Computed values

Pb4Sn2TaSbO13 [P21] | r2SCAN meta-GGA | ρ 8.74 g/cc | decomposition energy (negative if stable) -1 meV/atom | crystal binding energy relative to isolated atoms 4.98 eV per atom
Lu2MoO6 [#13] | r2SCAN meta-GGA | ρ 8.43 g/cc | decomposition energy (negative if stable) -29 meV/atom | crystal binding energy relative to isolated atoms 6.64 eV per atom
Cu4ZnAl [#38] | r2SCAN meta-GGA | ρ 7.87 g/cc | decomposition energy (negative if stable) 18 meV/atom | crystal binding energy relative to isolated atoms 3.59 eV per atom | DOS(EF) 0.28 per eV per atom
ThSi2 [I41/amd] | r2SCAN meta-GGA | ρ 7.77 g/cc | decomposition energy (negative if stable) 14 meV/atom | crystal binding energy relative to isolated atoms 5.71 eV per atom | DOS(EF) 0.68 per eV per atom; vs lab value: density = 7.79 g/cm³ (α, tetragonal, theoretical (X-ray) density)
Ag3VSe4 [#215] | r2SCAN+rVV10 | ρ 5.07 g/cc | decomposition energy (negative if stable) 63 meV/atom | crystal binding energy relative to isolated atoms 3.47 eV per atom
Ge4SbTe4 [#156] | r2SCAN+rVV10 | ρ 6.17 g/cc | decomposition energy (negative if stable) 38 meV/atom | crystal binding energy relative to isolated atoms 3.27 eV per atom
PtHg4 [#229] | r2SCAN meta-GGA | ρ 13.38 g/cc | decomposition energy (negative if stable) -87 meV/atom | crystal binding energy relative to isolated atoms 1.65 eV per atom | DOS(EF) 0.21 per eV per atom
LaSeS [#14] | r2SCAN+rVV10 | ρ 5.70 g/cc | decomposition energy (negative if stable) -17 meV/atom | crystal binding energy relative to isolated atoms 5.47 eV per atom | DOS(EF) 0.02 per eV per atom
CsGaTe2 [#92] | r2SCAN+rVV10 | ρ 4.88 g/cc | decomposition energy (negative if stable) -63 meV/atom | crystal binding energy relative to isolated atoms 3.10 eV per atom
BiCO3 [#160] | rev-vdW-DF2 | ρ 6.29 g/cc | decomposition energy (negative if stable) 74 meV/atom
Ba3HgTa2O9 [#164] | r2SCAN meta-GGA | ρ 8.33 g/cc | crystal binding energy relative to isolated atoms 6.10 eV per atom
Na4Li(CN2)2(N3) [#139] | r2SCAN meta-GGA | ρ 2.16 g/cc | decomposition energy (negative if stable) 11 meV/atom | crystal binding energy relative to isolated atoms 4.38 eV per atom
Tl2GaAlTe4 [#121] | r2SCAN meta-GGA | ρ 6.61 g/cc | decomposition energy (negative if stable) 1 meV/atom | crystal binding energy relative to isolated atoms 2.97 eV per atom
MgCdBiSb3 [#1] | r2SCAN+rVV10 | ρ 6.27 g/cc | crystal binding energy relative to isolated atoms 2.45 eV per atom
PaCuC2 [#129] | r2SCAN meta-GGA | ρ 11.11 g/cc | crystal binding energy relative to isolated atoms 6.56 eV per atom | DOS(EF) 0.292 per eV per atom
chalcopyrite CdSnAs2 [#122] | r2SCAN+rVV10 | ρ 5.65 g/cc | decomposition energy (negative if stable) -52 meV/atom | crystal binding energy relative to isolated atoms 2.91 eV per atom | DOS(EF) 0.00 per eV per atom; vs lab value: density = 5.72 g/cm³ (chalcopyrite)